Computed values

HSE06+D3 run on Hf4 S6 Se4 Zr1 (space group P3m1, trigonal), at a pressure of 0.5 GPa finished: calculated band gap = 1.23 eV
DFT-HSE06 run on As2 Ba1 O11 Ta2 (space group R-3m, rhombohedral), +1.5% [1-100]/[11-20] shear strain finished: calculated band gap = 4.30 eV
DFT-r2SCAN run on Cr1 Hf2 Zn1 (space group P4/mmm, tetragonal), lattice fixed to that of Ti₂CrZn finished: calculated band gap = 0.00 eV
DFT-r2SCAN run on Hf4 In5 Zn2 (space group P2/m, monoclinic) finished: calculated band gap = 0.00 eV
DFT-r2SCAN run on Nb1 Sc6 Zr1 (space group Pmm2, orthorhombic) finished: calculated band gap = 0.00 eV
DFT-PBEsol run on MoWIr4In2 (space group P4/mmm) finished: calculated band gap = 0.00 eV
DFT-HSE06 run on B2 NiGa finished: calculated band gap = 0.00 eV
DFT-r2SCAN run on Pd4 Rh1 Zn5 (space group P4/mmm, tetragonal), under uniaxial strain of +1% in the [001] direction finished: calculated band gap = 0.00 eV